formula  space group  case  functional  remark  result
gallium mononitride  -  substitutional silicon impurity at the nitrogen site, defect charge -1, conc. 1E20 cm-3, w/o free-carrier scattering, directional avg.  r2SCAN + T-matrix and Boltzmann transport  this method missed its lab check on dopants that give free carriers; the defect's scattering is probably a little low; the change in the bonds probably reaches beyond the atoms calculated  κ_lat at room temperature with the defect modeled as a pure force-constant perturbation 134 W/m-K
an isolated pair of neutral Ag atoms  -  lowest electronic state found, spin-unrestricted  scalar-relativistic CCSD(T)  unlike r2SCAN's  difference between the numbers of majority- and minority-spin electrons at 1.1 Å 4
the gas-phase ligand exchange IrCl3 + AlH3 → IrHCl2 + AlH2Cl  -  -  r2SCAN-D4//ωB97X-D3(BJ)  not checked against measurements; strong spin-orbit coupling is left out  ΔrH(298 K) -183.0 kJ/mol
AlMe2(OiPr) adsorbed on bare Co(0001)  -  non-dissociative adsorption, θ = 0.68 nm⁻²  r2SCAN+rVV10  at best metastable, as a reacted form is lower in r2SCAN+rVV10  net Bader charge of the adsorbate 0.06 e; adsorbate-induced work function change -0.63 eV; adsorbate magnetic moment, Hirshfeld spin analysis, magnitude 0.00 μB
polar orthorhombic (Pca21) HfO2 with N on 9.38% of the anion sites and compensating vacancies on 4.69% of the O sites  -  stress-free, Hf32O55N6 cell, single domain, axis 1 the long one and 3 along the polarization as counted from fluorite  hybrid DFT (HSE06)  not checked against measurements; the polar phase is strongly distorted  33 component of the piezoelectric stress tensor e -0.22 C/m²; 31 component of the piezoelectric stress tensor e -1.07 C/m²; 32 component of the piezoelectric stress tensor e -0.89 C/m²; 15 component of the piezoelectric stress tensor e -0.06 C/m²; 24 component of the piezoelectric stress tensor e 0.62 C/m²
gaseous Ni(allyl)(hfac)  -  hfac: hexafluoroacetylacetonato  ωB97M-V//PBE0-D3(BJ)  -  spin multiplicity 2S+1 of the electronic ground state 1
β-Si3N4(0001) slab capped with 6.0 OH/nm² and 6.0 NH/nm²  -  etch step (*N)2(*NH)SiF + H2O(g) → (*N)(*NH)SiF(OH) + *NH (H2O breaking the Si-N back bond (to *N)), simulation cell of 1.50 nm²  rev-vdW-DF2//r2SCAN+rVV10  not checked against measurements; the surface is metastable, as it has a lower form  E_ads of the reactant (negative if bound) -0.52 eV; reaction energy from separated reactants to product 0.53 eV; net energy change from non-interacting reactants to product at the preferred site among those tested 0.11 eV
unimolecular decomposition of SF2Cl(g) to SF2(g) and Cl(g)  -  -  B2GP-PLYP-D3(BJ)//ωB97X-D3(BJ)  not checked against measurements  BDE(0 K) 1.05 eV
nitrogen substituting for oxygen in amorphous indium zinc oxide with In:Zn = 1:5  -  former O site (4 × Zn, originally 1.94, 1.94, 2.03, 2.14 Å), EF at CB edge, vs. 1/2 N2 and 1/2 O2  HISS  a learned potential made the glass; not checked against measurements, and a related check on crystals missed; one site in one model  formation energy in charge state +1 6.35 eV; formation energy in charge state -1 4.43 eV
bare Ir(111) slab  -  Zr atom (bonded to 3 N and 5 C) of intact adsorbed ZrCp(NMe2)3, at a coverage of 0.98/nm²  PBEsol ΔSCF on r2SCAN+rVV10 geometries  not checked against measurements; at best metastable, as a reacted form is lower; less sure for a transition metal in a compound  core-level Zr 3d5/2 binding-energy shift (relative to Zr bonded to 3 N and 5 C in gaseous ZrCp(NMe2)3, after adding the adsorbate-free surface's work function) 0.87 eV
tetragonal RhSn2  I4/mcm  -  r2SCAN + Boltzmann transport with electron-phonon scattering  this method missed its lab check on Hall coefficients for a constant mean free path  ordinary RH (B ∥ a, B → 0, 295 K) 3.99 ×10⁻¹⁰ m³/C; normal Hall coefficient at 295 K in a weak magnetic field parallel to c (negative for n-type conduction) 0.414 ×10⁻¹⁰ m³/C; orientationally averaged weak-field ordinary Hall coefficient at 295 K 2.80 ×10⁻¹⁰ m³/C; μ_Hall (295 K, e-ph scattering only, from direction-averaged quantities) 15 cm²/(V s)
orthorhombic titanium disilicide  Fddd  tungsten impurity atoms dissolved, chemical potentials bounded by the elemental phases or spontaneous vacancy formation, competing compounds not considered  PBEsol on r2SCAN geometries  not checked against measurements  equilibrium activation energy for diffusion by the interstitial mechanism, relative to its most stable site (Ti-rich limit) 4.15 eV; equilibrium activation energy for diffusion by the interstitial mechanism, relative to its most stable site (Si-rich limit) 6.16 eV
elemental silicon  -  tellurium–aluminum defect pair (Te_Si–Al_Si), charge +1, atom: Si with 3 Si at 2.34 to 2.35 Å and 1 Te at 2.60 Å, 2.6 Å from the defect  PBEsol ΔSCF on r2SCAN geometries  such values missed their lab check; one k-point can split like atoms by about 0.3 eV; the frozen core may make Si's shifts 10 to 20% too large  Si 2p core-level shift relative to the perfect crystal 0.88 eV
amorphous In2O3  -  In atom (bonded to 6 O; 3.24 Å from the defect) at interstitial H (charge -1; as a hydroxyl; nearest metals In at 2.7 Å, In at 2.8 Å, In at 2.9 Å, In at 3.0 Å and In at 3.1 Å)  LAK on r2SCAN geometries  such values missed their lab check, which had only other elements; a learned potential made the glass; it may ionize in a larger cell; metals trap two of the electrons, and in HSE06 such forms are almost never as stable as charge +1  ¹¹⁵In quadrupole coupling C_Q (eQV_zz/h) 93 MHz
polar o-HfO2 with 6.25% of the cations replaced by Al and 1.56% of the O sites left vacant as compensation  -  0 GPa, one Hf30Al2O63 quasirandom supercell, lowest of the unconstrained ferroelectric switching paths found, 32 formula units  DFT (r2SCAN)  not checked against measurements; may be too low; the saddle is unconfirmed  polarisation switching barrier 36.9 meV per formula unit
theta-aluminium oxide  -  vacancy on the aluminum sublattice, charge 0, spin 3/2, on the Al site with 4 O at a mean 1.77 Å, about C2 symmetry, nucleus: Al with 6 O at 1.85 to 2.02 Å, 1.9 Å from the atom with the most spin, mean of 4 alike  r2SCAN on HSE06 geometries  the ground state is unsure; the isotropic part lacks core polarization  ²⁷Al isotropic hyperfine coupling constant -8.17 MHz; axial hyperfine coupling constant b of ²⁷Al with A∥ = a + 2b 0.35 MHz
(001)-oriented ferroelectric BaTiO3 film (P4mm) sandwiched between short-circuited cobalt-terminated CoAl(001) electrodes  -  17 cation layers, TiO2-terminated, CsCl-type CoAl strained to match the film, abrupt interfaces, single domain  HSE06 band edges on the r2SCAN+rVV10 line-up  this method missed its lab check; carriers spilled into the film in r2SCAN+rVV10, so barriers and fields reflect a pinned band edge, not the interface  φBn at the interface where P points from the electrode into the film 0.93 eV; EC − EF at the interface that the polarisation points towards 0.34 eV; Schottky barrier for holes ΦBp (P away from the contact) 2.39 eV; hole injection barrier at the electrode to which the polarization points 2.98 eV
non-crystalline In–Ga–Zn oxide with [In]:[Ga]:[Zn] = 3:1:1  -  Zn atom (bonded to 4 O and 1 H; to 4 O without the defect; 1.88 Å from the defect) at an O vacancy holding one H (charge +1; as H on metal; the missing O was bonded to 2 In and 1 Zn; nearest metals In at 1.8 Å, Zn at 1.9 Å, In at 2.1 Å, In at 3.3 Å and Zn at 3.4 Å)  DFT (r2SCAN)  not checked against measurements; a learned potential made the glass; includes a lasting rearrangement of the glass; without the cell's charged background, about 0.2 eV higher per unit of positive charge; with the core hole its sign may differ  ΔEB(Zn 1s, initial state) with respect to the pristine-film Zn average 0.41 eV; initial-state Zn 1s core-level binding energy shift relative to the same atom in the defect-free structure 0.24 eV
Si-O bond-breaking step in PSG wet etching by water alone (cluster model Si(OH)3-OPO(OH)2)  -  in neat water with 3 additional explicit waters, associative route  LC-ωPBE-D3(BJ)/SMD//B3LYP-D4  this method missed its lab check  overall free-energy barrier ΔG‡ (25 °C, largest climb from the reactants or any earlier minimum) 44.4 kJ/mol; log₁₀(k_TST/s⁻¹) per bond (pure H₂O, 25 °C) 5.0
TiN(111) fully covered by NH groups sitting where the next N atoms would be  -  reaction N-H* + HfCl4 → N-HfCl3* + HCl, A = 0.93 nm² per cell  r2SCAN+rVV10  -  qB(reacting N, TS) from Bader charge analysis -1.63 e; qB(reacting H, TS) from Bader charge analysis 0.40 e; qB(reacting Hf, TS) from Bader charge analysis 2.49 e; qB(reacting Cl, TS) from Bader charge analysis -0.53 e
B_Al at the 180° (10-10) domain wall in wurtzite AlN  -  IDB* zigzag inversion boundary, net charge 0 on the defect, defect density on the wall 1 per 93 Å²  HSE06 on r2SCAN+rVV10 geometries  not checked against measurements  E_bind (defect–wall, positive when attractive) 0.161 eV; absolute domain-to-domain energy difference of the defect 0.000 eV
isolated neutral C–Ar atom pair  -  different orbitals for different spins, lowest state found  scalar-relativistic r2SCAN  -  difference between the numbers of majority- and minority-spin electrons at 0.8 Å 2; difference between the numbers of majority- and minority-spin electrons at 0.9 Å 2; difference between the numbers of majority- and minority-spin electrons at 1 Å 2; difference between the numbers of majority- and minority-spin electrons at 1.1 Å 2; difference between the numbers of majority- and minority-spin electrons at 1.2 Å 2; difference between the numbers of majority- and minority-spin electrons at 1.3 Å 2
Nb-doped polar orthorhombic (Pca2_1) Hf0.5Zr0.5O2 with Nb on 12.5% of the cation sites and compensating vacancies on 3.12% of the cation sites  -  zero external stress, single Zr14Hf13Nb4O64 SQS cell, concerted ferroelectric switching via tetragonal geometry  r2SCAN+rVV10  the tetragonal structure is no minimum here, so the path may pass by others  average displacement of the anions with respect to the cations 0.583 angstrom; effective charge per anion over the polarisation reversal path -1.96 e
Ru(0001), with a quarter layer of O in hcp hollows (2×2)  -  Si atom (bonded to 2 H and 2 I, and to O of the surface) of intact adsorbed SiH2I2, coverage 0.99 per nm²  PBEsol ΔSCF on r2SCAN+rVV10 geometries  not checked against measurements; at best metastable, as a reacted form is lower  Si 2p3/2 XPS chemical shift vs. Si bonded to 2 H and 2 I in SiH2I2 vapor with the adsorbate-free surface's work function added -2.15 eV
gaseous Ge(OH)  -  name: hydroxogermanium  ωB97X-D3(BJ)  -  ZPE correction 0.333 eV
wurtzite AlN with 16.7% Gd on the cation sublattice  -  (0001) film, εxx = εyy = 0%, single SQS cell (Al40Gd8N48)  DFT (PBEsol)  not checked against measurements  static dielectric constant perpendicular to c at fixed strain 9.94; static dielectric tensor component ε33 at fixed strain 12.16
surface-hydroxylated m-HfO2(-111) (2.3 OH_t and 2.3 OH_br per nm²)  -  surface Hf atom (bonded to 7 O, and to Cl of the adsorbate; 1.8 Å below the adsorbate-free surface's top heavy atom) beside intact adsorbed ZrCl4, at a coverage of 0.76/nm²  r2SCAN on r2SCAN+rVV10 geometries  at best metastable, as a reacted form is lower; a bond of the surface opens  initial-state Bader charge of Hf (no core hole) 2.66 e; atoms-in-molecules (AIM) charge on Hf with the core vacancy present and its charge counted 2.80 e
the gas-phase reaction HfCpCl3 + Si(NH2)(OSiH3)3 → Hf(NH2)Cl3 + Si(OSiH3)3(cyclo[CHCHCHCHCH])  -  second reactant: a molecular model of an amino group on oxide; surface modeled: silicon oxynitride  ωB97X-D3(BJ)  another of the model's groups binds in the highest saddle, which may lie too low  activation entropy ΔS‡ at 298 K and 1 bar for the singlet pathway from isolated reactants -262.3 J/(mol K); vibrational zero-point component of Δ‡H on the singlet PES referenced to the separated reactants 8.0 kJ/mol
(101) face of low cristobalite (SiO2) carrying 4.9 NH2 per nm²  -  reaction N-H* + Hf(NEtMe)4 → N-Hf(NEtMe)3* + HNEtMe (first ligand exchange), A = 1.63 nm² per surface cell  rev-vdW-DF2//r2SCAN+rVV10  not checked against measurements; the surface is metastable, as it has a lower form  reactant adsorption energy (negative if bound) -0.84 eV; net reaction energy including product desorption, from separated reactants to separated products -0.60 eV; overall reaction energy at the best site found, separated reactants to separated products -0.74 eV; reaction energy from separated reactants to adsorbed products, before desorption -0.68 eV; energy needed to release the adsorbed product into the gas phase 0.08 eV
Si–Ge bond cleavage in Si(GeH3)3-GeH3 (a cluster model of SiGe) by HF in aqueous solution  -  explicit solvation by 3 further H2O, 1 mol dm⁻³ etchant, by an associative mechanism  PBE0-D3(BJ)/SMD//B3LYP-D4  this method missed its lab check; rough, as its top isn't a saddle; ωB97M-V's barriers for Ge and SiGe are far above those from measured etch rates  overall free-energy barrier ΔG‡ (25 °C, largest climb from the reactants or any earlier minimum) 131.9 kJ/mol; log10 of the per-bond transition state theory rate in s⁻¹ at 25 °C in 1 M etchant -10.3
reactant complex of the gas-phase oxidative addition Rh(C2H4)Cp + SiH2Cl2 → RhH(SiHCl2)(C2H4)Cp  -  in the singlet electronic state  ωB97M-V//ωB97X-D3(BJ)  not checked against measurements  H_rel (298 K, separated reactants as zero) -64.2 kJ/mol
cubic aluminium  Fm-3m  pair of hydrogen and oxygen interstitials, periodic simulation cell of 108 sites  DFT (r2SCAN)  not checked against measurements; only an order of magnitude, with no vibrational entropy  log10 of the equilibrium association constant K = [XY]/([X][Y]) in dilute solution at 100 °C (pair and free-solute concentrations per host atom) 2.8; log10 of the equilibrium association constant K = [XY]/([X][Y]) in dilute solution at 400 °C (pair and free-solute concentrations per host atom) 1.9